DFT results

Task: estimate the HISS result for tetragonal Zr8Ti15VMo8 in I4mm.
Answer: density of states within about 0.4 eV of the Fermi level 0.997 states/eV per atom

Q: What does HSE06 give for monoclinic Cs2TlH3F6 in C2/m?
A: The calculated band gap is 6.37 eV.

Q: What does PBEsol+DMFT give for the (110) surface of Rh3NiGa2 in P4/mmm (6.3 Å film)?
A: The calculated band gap is 0.00 eV.

Task: estimate the PBEsol result for a neutral Co_Ru center (site 1 of 4) in orthorhombic Ru7CoAl8 in Cmmm (supercell size: 32 atoms, reference: pure elements).
Answer: formation energy 0.06 eV

Q: What does AM05 give for the tetragonal Y5NiAu4 (1 0 1) surface in P4/mmm (slab thickness = 13.8 Å)?
A: The calculated band gap is 0.00 eV.

Task: estimate the HSE06 result for a Pt_Pd center (next to 2 Pd, 6 Ru and 4 Ta) in orthorhombic Ta2Ru3Pd3 in Pmmm (1 out of 12).
Answer: substitution energy -0.81 eV

Q: What does PBEsol give for I substituting for S (next to 4 Cu) in NaCu4S4 in P-3m1 (6.25% I)?
A: The lattice constant a is 3.813 Å, the lattice constant c is 12.10 Å, the mean distance from the doped site to its 4 nearest neighbours is 2.692 Å and the change in volume per atom is 2.782 %.

Q: What does PBEsol give for the tetragonal ordered Mg0.5Zn0.5O (1 0 0) surface in P-4m2 (slab thickness = 4.9 Å)?
A: The surface energy is 1.26 J/m².

Q: What does r2SCAN give for monoclinic KCuBi2S4 in P21?
A: The calculated widest gap near the Fermi level is 0.875 eV and the calculated gap between filled and empty levels is 0.875 eV.

Q: What does HLE17 give for the (001) surface of PtN2 in Pa-3 (4.8 Å film) (remark: doubtful: the cell's symmetry or starting geometry may have kept it from a lower structure)?
A: The electron affinity is 5.70 eV.

Q: What does HSE06 give for a P_Si center (site 1 of 3) in monoclinic ordered Ge0.7Si0.3 in Cm (1 out of 9)?
A: The calculated widest gap near the Fermi level is 0.890 eV and the calculated gap between filled and empty levels is 0.000 eV.

Q: What does r2SCAN give for the tetragonal SrCu2As2 (1 0 0) surface in P4/nmm (slab thickness = 10.6 Å)?
A: The mean distance to the nearest neighbour is 2.582 Å, the distance between the film's outermost nuclei is 8.832 Å and the shortest distance between two atoms is 2.391 Å.

Q: What does r2SCAN give for the monoclinic Hf2S3 (0 1 0) surface in C2/m (slab thickness = 5.3 Å)?
A: The density of states within about 0.2 eV of the Fermi level is 0.431 states/eV per atom.

Task: estimate the PBEsol result for the cubic Y2IrNi (1 1 0) surface in Fm-3m (slab thickness = 9.5 Å).
Answer: work function 3.39 eV

Q: What does WC give for the (10-10) surface of BaSr in P-3m1 (14.7 Å film)?
A: The density of states within about 0.2 eV of the Fermi level is 1.843 states/eV per atom.

Q: What does PET-OMat-S (machine-learned potential) give for tetragonal Hf5VRu4 in P4/mmm (remark: not the ground state)?
A: The bulk modulus is 171 GPa.